Computed values

C14H10Cl2N2O [P-1, No. 2] was studied in r2SCAN+rVV10, where its average partial charge on carbon by Bader partitioning equals 0.19 e, its average partial charge on hydrogen by Bader partitioning equals 0.16 e, its average partial charge on oxygen by Bader partitioning equals -1.24 e, its average partial charge on nitrogen by Bader partitioning equals -1.30 e and its average partial charge on chlorine by Bader partitioning equals -0.24 e.
Within r2SCAN, MgZr2Ni9 [P4/mmm, No. 123] is found to have a real permittivity ε′ at 633 nm of -6.5 and an ε_2 at 633 nm of 39.